Calculated properties

Q: What does PBEsol on r²SCAN geometries give for Si migration by the vacancy mechanism in ScAl [Pm-3m] (starting from Si on Sc's site and a vacancy of Sc, whose lowest pair has Si moved to Al's site, rich limits set by the pure elements or spontaneous vacancies, ignoring other compounds) (remark: the same calculation in r2SCAN missed its lab check; the whole cell distorts, so it may depend on the cell's size; may not be converged with the cell's size; diffusion in real samples may be far faster)?
A: The Sc-rich activation energy for diffusion via equilibrium vacancies is 2.08 eV and the Al-rich activation energy for diffusion via equilibrium vacancies is 1.15 eV.